crystal, space group, case, functional, remark, result
gas-phase reaction CoI2 + H2 → CoHI + HI, -, -, CCSD(T)//PBE0-D3(BJ), not checked against measurements; the saddle lies below the separated products; spin-orbit coupling is treated only roughly; the program warned about an electronic state; oxidative addition wasn't searched, "apparent enthalpy barrier of the single step at 298 K, relative to infinitely separated reactants 137.6 kJ/mol"
aqueous [TaOF5]²⁻, -, "octahedral, singlet", B3LYP-D4/C-PCM with no outer waters, -, shortest bonded Ta–F distance 1.973 Å; longest Ta–F bond length 2.081 Å; length of the terminal Ta–oxo bond 1.796 Å
aqueous half-reaction [VOF4(OH)]²⁻ + H⁺ + e⁻ ⇌ [VOF4]²⁻ + H2O, -, -, ωB97M-V/SMD//B3LYP-D4 with no outer waters, this method missed its lab check; the method's mean absolute error on like measurements is 0.49 V, standard electrode potential vs SHE 1.56 V
Al(N(CH3)2)3Cl* → Al(N(CH3)2)2Cl* + N(CH3)2* on the Al-terminated Al3Ti(110) surface, -, -, harmonic transition-state theory on RPBE//rev-vdW-DF2, -, "log10 of the rate constant of the forward reaction in s⁻¹ at 200 °C 9.0; log10 of the rate constant of the forward reaction in s⁻¹ at 300 °C 9.8; log10 of the rate constant of the forward reaction in s⁻¹ at 400 °C 10.3; log10(k_rev/s⁻¹) at 300 °C, per site at unit coverages -0.8"
a-InGaZnO4 (6.9 OH/nm²), -, "C atom (in C6H17N2OZr; bonded to 3 H and C; one of 2 alike) of the adsorbed product of the step O-Zr(NEtMe)3* + H2O → O-Zr(NEtMe)2(OH)* + HNEtMe (earlier: Zr(NEtMe)4 binds at O-H and loses NEtMe as HNEtMe), coverage 0.86 × 10¹⁴ cm⁻²", r2SCAN+rVV10, "one small patch, and a learned potential made the glass; the surface is metastable, as it has a lower form; the product may have lower forms", C-H bond distance 1.09 Å; interatomic distance between bonded C atoms 1.52 Å; height relative to the topmost heavy atom of the surface before adsorption 2.0 Å
Ga2Zr, "Cmmm, no. 65", "at the r2SCAN equilibrium geometry, lattice constants ordered a < c < b", r2SCAN with spin–orbit coupling, -, "ρλ along the a axis at constant λ 14.4 ×10⁻¹⁶ Ω m²; product of bulk resistivity and electron mean free path for current along b, with constant mean free path 17.7 ×10⁻¹⁶ Ω m²; (ρ₀λ)_c, constant mean free path 26.6 ×10⁻¹⁶ Ω m²; product of bulk resistivity and electron mean free path ρ0λ (constant λ, conductivity averaged over directions) 18.3 ×10⁻¹⁶ Ω m²"
homogeneous gas reaction in which Co(CH2CHCH2)(CO)2 oxidatively adds NH3 to afford CoH(CH2CHCH2)(NH2)(CO)2, -, -, CCSD(T)//ωB97X-D3(BJ), "the same calculation in ωB97M-V missed its lab check on activation energies; a large T1 diagnostic; its basis overbinds saddles with such heavy atoms, so the barrier is probably too low", activation enthalpy at 298 K relative to the separated reactants on the singlet surface 123.9 kJ/mol
SiO2-covered Si(001), -, "Si dangling bond (backed by three O) (charge +1; 3.4 Å into the amorphous SiO2 from the interface; nearest its centre are Si at 0.0 Å, O at 1.6 Å and O at 1.6 Å) in a stack", PBEsol on HSE06 geometries, atoms' shifts narrowly missed their lab check; one small model of the interface, "defect-induced Si 2p BE shift in the initial-state approximation (one atom, 0.0 Å from the defect center) 2.33 eV; mean defect-induced chemical shift of the oxygen 1s binding energy (initial state, 2 atoms, lower-valued of 2 environments at 1.6 Å from the defect centre) 1.50 eV; defect-induced O 1s BE shift without final-state effects (one atom 1.6 Å from the defect center, higher signed value of the 2 site types there) 1.61 eV; defect-induced O 1s BE shift in the initial-state approximation (one atom, 1.8 Å from the defect center) 2.97 eV; defect-induced Si 2p BE shift in the initial-state approximation (one atom, 2.5 Å from the defect center) 1.80 eV; defect-induced Si 2p BE shift in the initial-state approximation (one atom, 3.0 Å from the defect center) 0.83 eV"
amorphous In-Ga-Zn-O (In:Ga:Zn = 1:1:4), -, "O atom (bonded to 1 In, 1 Ga and 2 Zn at 1.94 to 2.11 Å), sample 1, generated by quenching, no defect introduced", r2SCAN, such values missed their lab check; a learned potential made the glass, ¹⁷O NMR quadrupolar coupling parameter C_Q 2.56 MHz; quadrupole asymmetry parameter η 0.57
zinc-blende gallium arsenide, "F-43m, no. 216", substitutional Ta impurity at the Ga site (Ta_Ga), DD-RSH-CAM, -, full width at half maximum of the emission band at 300 K for electron capture at charge +1 0.19 eV
an isolated pair of neutral Ti and Ta atoms, -, "lowest electronic state found, spin-unrestricted", scalar-relativistic PBE0, unlike r2SCAN's, net number of unpaired spins at a separation of 1.5 Å 3; net number of unpaired spins at a separation of 1.6 Å 3
aqueous oxidation of the Ge-Ge bond of GeH2(GeH3)-GeH3 (a cluster model of germanium) by H2O2 with NH3, -, "+3 explicit H2O, [preassociated etchant] = 1 M, one-step oxidation", r2SCAN-D4/SMD//B3LYP-D4, this method missed its lab check; the change with temperature is unreliable; ωB97M-V's barriers for Ge and SiGe are far above those from measured etch rates, log10 of the Eyring rate constant per bond (s⁻¹) at 80 °C and 1 M preassociated etchant -3.9
interstitial O in amorphous In-Ga-Zn oxide (In:Ga:Zn = 1:1:2), -, "at a site where it rests at charge 0 as a peroxide ion, with O bonded to Zn at 1.96 Å, In at 2.16 Å, and O bonded to Zn at 2.00 Å, Zn at 2.25 Å", r2SCAN, "a learned potential made the glass; not checked against measurements, and a related check on crystals missed; the RPA puts such levels lower in energy; one site in one model", (0/-2) CTL below the CBM 0.65 eV
one adsorbed Cu atom on the bare (100) surface of MgO, -, -, HSE06//r2SCAN+rVV10, the same calculation in r2SCAN+rVV10 missed its lab check on barriers, minimum activation energy for surface diffusion by hopping 0.480 eV
methylated a-SiO2 (SiOCH model) with 2.8 Si-CH3 and 1.4 OH per nm², -, "tricarbonyl(trimethylenemethane)ruthenium adsorbed on a full inhibitor layer of pivalic acid (bound by tBuCOOH + OH* → C5H9O2* + H2O; 0.7 per nm²), lateral cell area: 1.45 nm²", r2SCAN+rVV10, not checked against measurements; one patch of a glass that a learned potential made; the slab may have a lower form, molecular adsorption energy (negative if bound) -0.55 eV
P21/c monoclinic Hf0.5Zr0.5O2 with 12.5% La and 6.25% Ge cation-site substitution and 3.12% compensating O-site vacancies, -, "unstressed, disorder represented by a single Hf13Zr13La4Ge2O62 quasirandom cell", PBEsol, not checked against measurements, average ion-clamped dielectric constant ε∞ 5.08
organosilicate glass (SiCOH) with two methyl groups to three Si (modelled as Si27C18O45H54), -, "reaction Si-O + H2S → Si-SH + H-O of one molecule with one Si-O bond, at one 1.62 Å bond picked as typical, with the attacked Si bonded to 4 O, and the leaving O to 2 Si at an angle of 139° to the bond, with the molecule beside it, before it reacts", r2SCAN+rVV10, the glass is a bond-switching model, Si–O distance for the scissile bond (attacked to departing atom) 1.62 Å; d(Si–S) between the attacked atom and the S from the molecule 5.91 Å; distance of the transferred hydrogen atom from the molecule's sulfur atom 1.34 Å; r(leaving O···transferred H) 5.60 Å
aqueous cleavage of the Si-O bond of SiH3-OSiH3 (a cluster model of hydrogen silsesquioxane) by water (helped by H3PO4), -, "with 3 extra water molecules treated explicitly, 1 mol L⁻¹ etchant, direct pathway involving no adduct", PBE0-D3(BJ)/SMD//B3LYP-D4, this method missed its lab check, "G_rel of the reactant complex (RC) at 25 °C, with the infinitely separated reactants set to zero 25.5 kJ/mol; Gibbs energy of activation Δ‡G at 25 °C referenced to the separated reactants (Si–O bond making and breaking, 3 hydrogen transfers) 70.1 kJ/mol; ΔG(separated reactants → product complex) at 25 °C 27.3 kJ/mol"
atomic Si on the Ta(110) surface, -, "1.6 Si atoms/nm², most stable site", r2SCAN+rVV10 on rescaled rev-vdW-DF2 geometries, the same calculation in rev-vdW-DF2 missed its lab check on pure metals, "adsorption energy (Si taken from solid Si, negative if exothermic) -0.77 eV"
Hf2Ni, "I4/mcm, no. 140", after r2SCAN structural relaxation, r2SCAN, -, average Fermi velocity 2.42 ×10⁵ m/s
a-Si3N4 surface model with 4.3 NH2 sites and 4.3 NH sites per nm², -, "etch step (*N)3Si(NH2) + HF(g) + NH3(g) → (*N)2SiF(NH2) + *NH + NH3(g) (HF breaking the Si-N back bond, with NH3 as the proton's relay), at the silicon atom originally bound to nitrogen at 1.73, 1.73, 1.79 and 1.79 Å, with the 1.79 Å bond being cleaved, 1.16 nm² slab model", HSE06-D3(BJ)//r2SCAN+rVV10, "one patch of a glass that a learned potential made; one site of one small amorphous model; the surface is metastable, as it has a lower form", "computed electronic gap of the starting thin slab model, counting surface states 4.34 eV; highest occupied orbital energy of the initial slab on the absolute vacuum scale -5.17 eV; slab conduction band minimum (CBM) including surface states, relative to vacuum, before reaction -0.83 eV"
Hf5Si3, "P6_3/mcm, no. 193", after r2SCAN structural relaxation, PBEsol + Boltzmann transport with a constant mean free path, not checked against measurements, "relative resistivity change in a transverse magnetic field (orbital effect, averaged over three axes, B times mean free path of 100 T nm) 2.4 %; relative resistivity change in a transverse magnetic field (orbital effect, averaged over three axes, B times mean free path of 1000 T nm) 42 %; orbital Δρ/ρ (B ∥ I, three-axis average, Bℓ = 100 T nm) 1.1 %; orbital Δρ/ρ (B ∥ I, three-axis average, Bℓ = 1000 T nm) 14 %"
gas-phase reaction CH3CH(CH3)NC(CH3)NC(CH3)CH3 → CH3C(CH3)NC(CH3)NH + CH3CHCH2, -, -, optB88-vdW//PBE0-D3(BJ), not checked against measurements, ΔH_rxn at 298 K 79.8 kJ/mol
amorphous indium-zinc oxide (1:3 In:Zn), -, "O atom (bonded to 1 In and 3 Zn; 3.62 Å from the defect) at an O vacancy holding two H (charge +2; as one H on metal and a hydroxyl; the missing O was bonded to 1 In and 3 Zn; nearest metals Zn at 1.9 Å, Zn at 1.9 Å, In at 2.4 Å, Zn at 2.5 Å and Zn at 3.0 Å)", LAK on r2SCAN geometries, such values missed their lab check; a learned potential made the glass, ¹⁷O NMR quadrupolar coupling parameter C_Q 0.98 MHz